Calculated properties

At the PET-OMat-S (machine-learned potential) level, YScAlIn3Te6 (No. 5) (ordered C2 structure with 53% unlike-atom pairs) shows an energy relative to the C2 order with 40% unlike pairs of 46.78 meV/atom.